crystal  space group  case  theory  remark  result
rutile GeO2  P42/mnm  interstitial W  r2SCAN with HSE06 band edges  a lower state may be missing; spin-orbit coupling matters here, and is left out; less sure for a partly filled d or f shell; an unsure finite-size correction; the host's gap may be too narrow  charge-state transition level (+3/+2) referenced to the VBM 2.70 eV; charge-state transition level (+3/+2) under the CBM 1.06 eV
B-ditantalum pentoxide  -  point defect Ir_Ta  G₀W₀@r2SCAN + r2SCAN relaxation energies  spin-orbit coupling matters here, and is left out; less sure for a partly filled d or f shell; the carriers may be the host's own; a charge may not be stable; the host's gap is unsure; a doubtful quasiparticle; not converged with the cell's size; not checked against measurements  charge-state transition level (+4/+3) referenced to the VBM 0.27 eV
normal spinel magnesium aluminium oxide  -  point defect Cr_i  DD-RSH-CAM  a lower state may be missing; less sure for a partly filled d or f shell; the carriers may be the host's own; a charge may not be stable; the host's gap may be too wide; this method missed its lab check  charge-state transition level (+4/+3) referenced to the VBM 0.54 eV; charge-state transition level (+4/+3) under the CBM 8.70 eV
Ru interstitial in a-Si2N2O  -  mean over cells' lowest sites  r2SCAN+rVV10 on r2SCAN geometries  not checked against measurements; a learned potential made the glass; the guest binds to a flaw of the glass in some cells  charge-state transition level (+2/+1) referenced to the VBM 0.24 eV; charge-state transition level (+1/0) referenced to the VBM 0.88 eV; charge-state transition level (0/-1) referenced to the VBM 1.79 eV
rhombohedral lanthanum aluminium oxide  -  point defect Sn_La  G₀W₀@r2SCAN + r2SCAN relaxation energies  r2SCAN misplaces the host's 4f levels; the host's gap may be too narrow; not converged with the cell's size; not checked against measurements  charge-state transition level (+1/-1) referenced to the VBM 2.30 eV
2H-tungsten(IV) sulfide  P6_3/mmc  point defect C_S  DD-RSH-CAM  -  charge-state transition level (0/-1) referenced to the VBM 0.66 eV; charge-state transition level (0/-1) under the CBM 0.96 eV
excess Rh atom dissolved in fluorosilicate glass (SiOF) at 7% F  -  mean over cells' lowest sites  r2SCAN+rVV10 on r2SCAN geometries  not checked against measurements; the glass is a bond-switching model  charge-state transition level (+2/+1) referenced to the VBM 0.63 eV; charge-state transition level (+1/0) referenced to the VBM 3.75 eV; charge-state transition level (0/-1) referenced to the VBM 4.69 eV
substitutional N at the O site in a-InGaZnO with In:Ga:Zn = 2:1:2  -  at an O site originally bonded to Ga at 1.80 Å, Zn at 1.96 Å, In at 2.10 Å  HSE  a learned potential made the glass; not checked against measurements, and a related check on crystals missed; one site in one model  charge-state transition level (+1/-1) referenced to the VBM 1.41 eV
extra Zn atom in amorphous SiOₓ with x = 1.75  -  mean over cells' lowest sites  r²SCAN  not checked against measurements; the glass is a bond-switching model  charge-state transition level (+2/0) referenced to the VBM 1.03 eV
an extra Ga atom in fluorosilicate glass (SiOF) with 7% F  -  mean over cells' lowest sites  DD-PBE0 on r2SCAN geometries  not checked against measurements; the glass is a bond-switching model  charge-state transition level (+3/+1) referenced to the VBM 2.77 eV; charge-state transition level (+1/0) referenced to the VBM 7.81 eV
tetragonal barium metatitanate  -  point defect Ru_i  DD-RSH-CAM  the perfect host is probably unstable at 0 K; a lower state may be missing; less sure for a partly filled d or f shell; this method missed its lab check  charge-state transition level (+1/0) referenced to the VBM 3.80 eV; charge-state transition level (+1/0) under the CBM 0.56 eV
wurtzite GaN  P63mc  Sb on Ga's site  r2SCAN with HSE06 band edges  the host's gap may be too narrow  charge-state transition level (+2/+1) referenced to the VBM 2.47 eV; charge-state transition level (+2/+1) under the CBM 0.75 eV; charge-state transition level (+1/0) referenced to the VBM 2.79 eV; charge-state transition level (+1/0) under the CBM 0.42 eV